First-principles data

crystal	space group	case	functional	remark	net magnetization [μB per atom]	lab value
AgCoF6V	Cmm2	-	r²SCAN	-	0.00	-
Co4Fe2MnNi5	Pmm2	+1.6% biaxial strain parallel to (001)	GGA-PBE	-	1.49	-
CoNiO2	P2/m	-	r²SCAN	-	0.00	-
MgMnO6Ti2	R3	-	r²SCAN	-	0.00	-
Fe2PtNi	Pmmm	-	GGA-PBEsol	-	1.59	-
MnS2Zn	P-6m2	-	GGA-PBEsol	-	1.23	-
Co2NiRu3	P-3m1	-	revPBE	-	0.50	-
Fe2In	Cmmm	-	GGA-PBEsol	not the ground state	0.00	-
CrO	P4_2/mmc	-0.8% biaxial strain parallel to (001)	GGA-PBEsol	-	0.00	-
Cl6K2Re	Fm-3m	at the lattice parameters of K2ReBr6	GGA-PBE	-	0.33	-
Co2FePd	P4mm	-	LDA	-	1.60	-
L12 FePd3	-	-	GGA-PBEsol	-	1.07	saturation moment per atom 1 μB (Cu3Au type, approximate value)
Br4CsFe	P4/mmm	at the lattice parameters of RbFeBr4	GGA-PBEsol	-	0.00	-
CuMn2Si4	Cmcm	-	GGA-PBE	-	0.23	-
CoNiPt2	Cmmm	+1.5% biaxial strain parallel to (100)	GGA-PBE	not the ground state	0.00	-
CdFe3Sn	R3m	+1.5% (0001) biaxial strain, out-of-plane dimension fixed	GGA-PBE	-	1.31	-
HfS6TaV	P3m1	-	r²SCAN	-	0.12	-
CoFeTe2	Imm2	-	GGA-PBEsol	-	0.38	-
BaCrSTe	Pmm2	-	GGA-PBEsol	-	1.00	-
La2CoFeO6	P4/mmm	-	vdW-DF-cx	-	0.46	-
AgCo2CuF6	P2_1/m	-	PBE+U	-	0.00	-
Co5NiPd2	P3m1	-1.5% biaxial strain parallel to (0001)	GGA-PBE	-	1.15	-
Co3Fe	Pm-3m	-	GGA-PBE	-	1.80	-
MnNiAgCd	P4mm	on the lattice of MnNiAgGa	LAK	-	1.05	-